First-principles data

At the r2SCAN+rVV10 level, wurtzite AlN with Be on 6.25% of the cation sites and compensating vacancies on 2.08% of the N sites (stress-free, one quasi-random Al45Be3N47 cell, single domain) (remark: this method missed its lab check) shows a piezoelectric tensor component d33 of 5.6 pm/V, a piezoelectric tensor component d31 of -2.2 pm/V, a piezoelectric tensor component d15 of -2.4 pm/V and an effective d33,f of a film clamped by its substrate, along c of 4.29 pm/V.
At the r2SCAN-D4//ωB97X-D3(BJ) level, the MoH(O)2F···AlH2F product complex formed by gas-phase ligand exchange between MoO2F2 and AlH3 (singlet) (remark: not checked against measurements) shows an enthalpy relative to the separated reactants at 298 K of -212.4 kJ mol⁻¹.
At the rev-vdW-DF2//r2SCAN+rVV10 level, Sb(SiMe3)3 adsorbed on α-cristobalite SiO2(101) with 4.9 single silanols per nm² (coverage 0.61 per nm², intact) (remark: the same calculation in r2SCAN+rVV10 missed its lab check) shows an E_ads (negative for stable adsorption) of -0.82 eV.
At the HSE06 (relaxed in HSE06) level, low-density a-InGaZnO4 containing one V_O, ρ = 5.24 g cm⁻³ (remark: a learned potential made the glass; not checked against measurements) shows a σ(E_m) for long-range migration from the deepest site, over samples, q = +2 of 0.24 eV.
According to DD-PBE0, an interstitial O2 molecule in 2:3:1 amorphous In-Ga-Zn oxide (ratio In:Ga:Zn) (at a site beside a void where it rests at charge 0 as a triplet O2 molecule, with O bonded to no metal, and O bonded to no metal) (remark: a learned potential made the glass; not checked against measurements, and a related check on crystals missed; one site in one model) has an E_CBM - E(0/-) of 1.28 eV.
At the HSE06 on r2SCAN+rVV10 geometries level, polar orthorhombic Hf0.5Zr0.5O2 (space group 29) with cation-site Er at 12.5% and compensating O vacancies on 3.12% of the O sublattice (stress-free, one quasi-random Hf14Zr14Er4O62 cell) (remark: not checked against measurements; 4f levels left out) shows a computed E_gap (counting any defect levels) of 5.32 eV.
According to HSE06 on r2SCAN+rVV10 geometries, the 180° domain wall on (010) in polar orthorhombic (Pca21) HfO2 (with the tetragonal pattern kept and the polar layers in register, strained across the polar axis by 0% along a and -3% along b) (remark: not checked against measurements) has a domain wall energy of 447.6 mJ/m² and a DW motion barrier for a uniform one-step displacement of the whole wall, O confined to its cation tetrahedron of 87.9 mJ/m².
At the transition-state theory on rev-vdW-DF2//r2SCAN+rVV10 level, the reaction [C6H17N2Si]* + Ru(tmm)(CO)3 → [C6H17N2Si]Ru(tmm)(CO)2* + CO (Ru(tmm)(CO)3 = tricarbonyl(trimethylenemethane)ruthenium) at a full inhibitor layer of bis(dimethylamino)dimethylsilane (bound by SiMe2(NMe2)2 → SiC6H17N2* + ½ H2; 2.0 per nm²) on bare Mo(110) (1.54 nm² cell, gas at 10 Pa) (remark: not checked against measurements; an upper limit; from a constrained structure, not a true saddle; the true top may be higher; with estimated vibrations) shows a common logarithm of the forward reaction rate coefficient (per second, from the adsorbed state) at 250 °C of -5.8.
At the DFT-PBEsol level, a cluster of 4 Sn atoms on the clean Ti termination of TiN(111) (lowest heaped or upright form) (remark: the slab's magnetism may be an artefact) shows a smallest Sn-Sn separation within the cluster of 2.90 Å, a nearest-neighbour distance to surface Ti of 2.64 Å, a Q_Bader of the cluster of -1.61 e, a net Hirshfeld spin moment of the cluster of 0.0 Bohr magnetons and a cluster/support interaction energy with the isolated cluster kept at its adsorbed geometry (positive for attraction) of 9.92 eV.
According to DFT-r2SCAN, In-site Sn complexed with added H near the boundary between amorphous Al2O3 and the (001) face of bixbyite In2O3 (0.9 Å into the bixbyite In2O3 from interface 1) (remark: one site in one model; not checked against measurements) has a binding energy (positive if bound) relative to interstitial H 7.3 Å into the bixbyite In2O3 (Fermi level at the VBM of bixbyite In2O3) of 0.04 eV, a binding energy (positive if bound) relative to interstitial H 7.3 Å into the bixbyite In2O3 (Fermi level at mid-gap of bixbyite In2O3) of 0.04 eV and a binding energy (positive if bound) relative to interstitial H 7.3 Å into the bixbyite In2O3 (Fermi level at the CBM of bixbyite In2O3) of 0.04 eV.
According to a collision-limit estimate on ωB97M-V//PBE0-D3(BJ) with Lindemann falloff, the gas-phase reaction Ru2Cl4(CO)6 → Ru2Cl4(CO)5 + CO (remark: not checked against measurements) has a decadic logarithm of the maximum rate coefficient in s⁻¹ at 300 °C in 100 Pa of N2 of 6.8.
At the TASK on r2SCAN geometries level, arsenic-doped Si3Ge (P-4m2) containing 3.8×10²⁰ cm⁻³ of substitutional As_Ge (3.12% of that sublattice) (ordered alloy, periodic array of neutral dopants, at the undoped r2SCAN lattice, no spin-orbit coupling) (remark: the same calculation in HSE06 missed its lab check) shows a free-carrier optical mass for light polarised along c (rigid-band host, equal electron concentration) of 0.345 m₀ and an in-plane (⊥ c) electron optical mass for the rigid-band host at equal carrier concentration of 0.496 m₀.
At the scalar-relativistic r2SCAN level, a pair of neutral Br and Zr atoms in vacuum (lowest electronic state found, the interaction energy over the bare nuclei's repulsion) (remark: not checked against measurements; r2SCAN's free Zr atom has a configuration that isn't the lowest in CCSD(T)) shows a screening function χ at an internuclear separation of 1 Å of 0.00896, a screening function χ at an internuclear separation of 1.1 Å of 0.00659, a screening function χ at an internuclear separation of 1.2 Å of 0.00481, a screening function χ at an internuclear separation of 1.3 Å of 0.00346, a screening function χ at an internuclear separation of 1.4 Å of 0.00243 and a screening function χ at an internuclear separation of 1.5 Å of 0.00165.
At the CCSD(T)//ωB97X-D3(BJ) level, the gas-phase dissociation SiH2Me → SiH2 + CH3 (remark: not checked against measurements) shows a bond dissociation energy at 0 K of 2.72 eV.
At the RPBE//rev-vdW-DF2 level, the (103) surface plane of titanium trialuminide (Al3Ti) (I4/mmm, #139) (outer planes as cut: Al/Al/Ti/Al at depths of 0.0/0.6/1.1/1.7 Å, axes: 3.8 × 3.8 × 8.6 Å) (remark: not checked against measurements) shows a surface energy σ (at mid-range chemical potentials) of 1.62 J/m².
At the DFT-r2SCAN level, an In atom (neighbours O at 2.14, 2.14, 2.19, 2.20 and 2.31 Å; H at 1.86 Å; nearest metal Ga at 3.01 Å; 1.86 Å from the defect) at an O vacancy holding one H (charge +1; as H on metal; the missing O was bonded to 3 In and 1 Ga; nearest metals Ga at 2.1 Å, In at 2.2 Å, In at 2.3 Å, In at 2.6 Å and Zn at 3.6 Å) in amorphous In-Ga-Zn oxide (In:Ga:Zn = 3:2:1) (remark: such values missed their lab check, which had only other elements; a learned potential made the glass) shows a ¹¹⁵In C_Q of 188 MHz and a quadrupolar asymmetry of 0.51.
At the PBE0-D3(BJ)/SMD//B3LYP-D4 with no outer waters level, the aqueous conversion of [Cu(C7H5O2)(H2O)2] (T-shaped, singlet, ligand bound by 1 carboxyl O) to [Cu(C7H5O2)(H2O)] (linear, singlet, ligand bound by 1 carboxyl O) (balanced by liquid water; ligand, in any protonation state: benzoate) (remark: not checked against measurements) shows a ΔG° at 25 °C of -3.6 kJ mol⁻¹.
According to unimolecular rate theory on CCSD(T)//PBE0-D3(BJ), gaseous Al(dmap)Cl2 (10 Pa in 100 Pa of N2, dmap: 1-dimethylamino-2-propoxide) (remark: the same calculation in ωB97M-V missed its lab check on main-group rates) has a log10 of the total unimolecular decomposition rate constant in s⁻¹ at 100 °C, one-step channels of -23.8, a log10 of the total unimolecular decomposition rate constant in s⁻¹ at 200 °C, one-step channels of -15.1, a log10 of the total unimolecular decomposition rate constant in s⁻¹ at 300 °C, one-step channels of -10.0, a log10 of the total unimolecular decomposition rate constant in s⁻¹ at 400 °C, one-step channels of -6.0 and a temperature at which the overall one-step unimolecular dissociation rate reaches 0.01 s⁻¹ of 530 °C.
At the DFT-PBEsol level, P at an interstitial site in zinc-blende gallium arsenide (in the lowest form on its migration path) (remark: a rival form or path lies close; the same calculation in r2SCAN missed its lab check) shows a relaxation volume in charge state +1 with the Fermi level at the valence band maximum of 24.9 Å³ and a defect relaxation volume in charge state +1 at E_F = E_CBM of 42.1 Å³.
At the DFT-r2SCAN level, an O atom (bonded to 2 In and 1 Ga; 2.79 Å from the defect) at an O vacancy holding one H (charge +1; as H on metal; the missing O was bonded to 3 In and 1 Ga; nearest metals Ga at 2.0 Å, In at 2.3 Å, In at 2.4 Å, In at 2.5 Å and In at 2.9 Å) in amorphous In-Ga-Zn-O (In:Ga:Zn = 3:1:1) (remark: such values missed their lab check; a learned potential made the glass) shows a ¹⁷O NMR quadrupolar coupling parameter C_Q of 4.44 MHz and a quadrupolar asymmetry of 0.83.
According to r2SCAN (VASP), Sn on Si's site at the intrinsic stacking fault on (111) in SiC (F-43m) (charge 0, relative to its site in the bulk) (remark: not checked against measurements) has a site energy ΔE in a hexagonal (h) stacking environment, 0.3 Å from the centre of the planar defect towards the cation-terminated face of -0.050 eV, an E_site (hexagonal stacking, 2.2 Å from the fault midplane toward the anion face) of -0.041 eV, a segregation energy in a cubic-stacked layer 2.8 Å from the fault centre towards the cation face of 0.001 eV, a segregation energy E_seg (negative if favorable) in locally cubic stacking, 4.7 Å from the fault center on the anion-face side of 0.004 eV and a segregation energy E_seg (negative if favorable) in locally cubic stacking, 12.3 Å from the fault center on the anion-face side of 0.000 eV.
At the r2SCAN+rVV10 with HSE06 band edges level, In replacing Ge in α-germanium selenide (Pnma, #62) (in the growth that favours it most, with chemical potentials relative to the elements of -1.24 eV for In and 0 eV for Ge) (remark: not checked against measurements) shows a defect formation energy ΔH_D,q (q = 0, E_F = E_V) of 1.20 eV, a defect formation energy ΔH_D,q (q = -1, E_F = E_V) of 1.53 eV and an E_form (E_F at midgap) of 0.85 eV.
At the HSE06 on r2SCAN geometries level, an In atom (bonded to 5 O at 2.06 to 2.23 Å) in amorphous In2O3 (defect-free, quenched sample 3) (remark: such values missed their lab check, which had only other elements; a learned potential made the glass) shows a ¹¹⁵In C_Q of 336 MHz.
At the scalar-relativistic PBE0 level, a pair of neutral C and Sn atoms in vacuum (lowest electronic state found, head-on collision, by centre-of-mass energy) (remark: not checked against measurements) shows a turning-point distance for a collision energy of 1000 eV of 0.4252 Å and a turning-point distance for a collision energy of 3000 eV of 0.2711 Å.
At the PBEsol ΔSCF on HSE06 geometries level, a Hf atom (bonded to 6 O at 2.10 to 2.52 Å and 1 Hf at 3.81 Å; 1.9 Å from the defect's centre; 1.4 Å into the monoclinic HfO2 from the interface) at an O vacancy (charge -1; spin moment 1 μB; 1.5 Å into the monoclinic HfO2 from the interface) in a stack of HfO2 (monoclinic, (001) orientation) on SiO2 (amorphous) (remark: atoms' shifts narrowly missed their lab check; one small model of the interface; the frozen core made Hf's shifts 21% too large in test molecules) shows a Hf 4f initial-state BE shift relative to the average for atoms inside pristine monoclinic HfO2 of -0.25 eV and a total minus initial-state Hf 4f binding-energy shift, both referenced to the average inside monoclinic HfO2 without the defect of -0.74 eV.
According to DFT-HSE06, tetragonal (P42/nmc) ZrO2 co-doped with La on 6.25% and Y on 6.25% of the cation sites, with compensating vacancies on 3.12% of the O sites (stress-free, one quasi-random Zr28La2Y2O62 cell) (remark: not checked against measurements) has a minimum pseudocubic lattice parameter of 5.134 Å, an intermediate edge length of the pseudocubic cell of 5.136 Å and a long-axis lattice parameter of the pseudocubic cell of 5.190 Å.
According to r2SCAN+rVV10, monoclinic Hf0.5Zr0.5O2 (P21/c) alloyed with Ce at 6.25% of the metal sites (clamped to the polar phase's (001) plane at +3% biaxial strain, in its own lowest orientation, one quasi-random Hf15Zr15Ce2O64 cell) (remark: not checked against measurements) has a minimum pseudocubic lattice parameter of 5.119 Å, an intermediate edge length of the pseudocubic cell of 5.219 Å and a long-axis lattice parameter of the pseudocubic cell of 5.428 Å.
At the r2SCAN+rVV10 level, La/W co-doped tetragonal Hf0.5Zr0.5O2 (P42/nmc) with 12.5% La and 6.25% W on the cation sites (stress-free, one quasi-random Hf13Zr13La4W2O64 cell) (remark: the tetragonal cell is distorted, and is tetragonal only on average) shows a volume per cation of 35.46 Å³.
At the LAK on r2SCAN geometries level, As-doped Ge (Fd-3m, 8.1×10²⁰ cm⁻³, 1.85 at.% substitutional As) (periodic array of neutral dopants, at the undoped r2SCAN lattice, no spin-orbit coupling, conduction band edge taken at L) (remark: the same calculation in HSE06 missed its lab check; the Fermi level is uncertain; the sampled k-points may miss some valleys) shows a Fermi energy referenced to the VBM of 1.116 eV and a doping-induced increase in optical bandgap of 0.359 eV.
At the rev-vdW-DF2 level, the band of the skeletal bend at C bonded to three C (2 modes per cell) at the reacting site after the step O-H* + Hf(MeCp)2Me(OMe) → O-Hf(MeCp)2(OMe)* + CH4 on hydroxyl-terminated α-Al2O3(0001) (15.3 μ-OH/nm²) (1.4 nm² cell) (remark: such values missed their lab check in r2SCAN+rVV10; the product may have lower forms) shows an intensity-weighted mean harmonic frequency of 637 cm-1.
According to r2SCAN+rVV10, the reaction O-H* + Hf(OiPr)4 → O-Hf(OiPr)3* + iPrOH (Hf(OiPr)4 = tetraisopropoxohafnium) on wurtzite-type CoO(0001) surface with a bridging OH coverage of 5.7 nm⁻² (model of the native oxide of Co) (1.40 nm² cell) has a transition-state Bader charge of the reacting H atom of 0.62 e and a transition-state Bader charge of the reacting Hf atom of 2.72 e.
At the ωB97M-V//ωB97X-D3(BJ) level, gaseous HfCl2(acac) (name: (acetylacetonato)dichlorohafnium) (remark: not checked against measurements) shows an adiabatic ionization energy of 6.02 eV.